At the r2SCAN level, the (10-10) facet of barium tantalum oxide Ba4Ta2O9 (P-62m) shows a surface energy of 0.96 J/m².
At the r2SCAN level, ordered Mg0.25Hg0.75Se(210) (P-43m) shows a surface energy of 0.25 J/m².